Crystal & Functional & Remark & log₁₀ of the desorption rate coefficient in s⁻¹ at 200 °C & log₁₀ of the desorption rate coefficient in s⁻¹ at 300 °C & log₁₀ of the desorption rate coefficient in s⁻¹ at 400 °C \\
\hline
AlH$_2$Cl adsorbed on the Ir(111) surface & detailed balance with unit sticking on rev-vdW-DF2 & this method missed its lab check on binding energies; a bond is so stretched that an adsorbate may be little more than its pieces & -26.1 & -18.7 & -13.5 \\